Q: What does r2SCAN give for an Au_Co center (next to 8 Co and 4 Ni) in Ni4Co5 (I4/mmm, #139) (1-in-15 replacement)?
A: The N(E) within ~0.4 eV of EF is 0.907 states/eV per atom, the degree of spin polarisation around EF is -70.49 % and the largest local magnetic moment (spin contribution) is 1.987 Bohr magnetons.

Q: What does HISS give for a Ru5Mo3(11-20) slab (P-6m2, #187) (film thickness 6.8 Å)?
A: The N(E) within ~0.2 eV of EF is 0.672 states/eV per atom.

Task: estimate the r2SCAN+SOC result for a Ga5RhZr3(10-10) slab (P-62m, #189) (film thickness 22.9 Å).
Answer: vacuum work function 3.59 eV

Task: estimate the HSE12s result for a Cl_S center (site 2 of 4) in Mo3ZrS8 (Imm2, #44) (1-in-16 replacement).
Answer: N(E) within ~0.4 eV of EF 0.158 states/eV per atom

Task: estimate the r2SCAN result for a neutral V_Cd center in ZnCdMgS3 (Cm, #8) (36-atom supercell, referenced to the pure elements).
Answer: formation enthalpy 4.69 eV

Q: What does HSE06 give for an Au_Ge center in Y5Ge3 (P63/mcm, #193) (1-in-12 replacement)?
A: The N(E) within ~0.4 eV of EF is 0.474 states/eV per atom.

Task: estimate the r2SCAN result for a 2D form of TaHfS2Te2.
Answer: vacuum work function 4.67 eV

Task: estimate the r2SCAN result for Ru2BaGe2 (Fddd, #70).
Answer: enthalpy of formation -0.54 eV per atom

Q: What does WC give for a N_O center in NiAg2O2 (R-3m, #166) (with 12.5% nitrogen)?
A: The N(E) within ~0.4 eV of EF is 0.399 states/eV per atom, the degree of spin polarisation around EF is 17.71 % and the largest local magnetic moment (spin contribution) is 0.640 Bohr magnetons.

Q: What does PBEsol give for a TiMnF6(001) slab (Fm-3m, #225) (film thickness 7.9 Å)?
A: The magnetization M is 0.62 μB/atom.

Task: estimate the r2SCAN result for an In_Ge center (site 2 of 8) in Ni5Co3Ge8 (Pm, #6) (1-in-16 replacement).
Answer: lattice parameter along the a axis 7.982 angstrom, b-axis lattice constant 3.372 angstrom, c lattice constant 7.964 angstrom, mean distance between the dopant and its 8 nearest neighbours 2.657 angstrom and per-atom volume change ΔV/V0 1.612 %

Task: estimate the HISS result for an AlTi2C(11-20) slab (R3m, #160) (film thickness 7.6 Å).
Answer: theoretical band gap 0.00 eV
In experiments on bulk AlTi2C (MAX phase, P63/mmc), the band gap is 0 eV (a metal, no gap).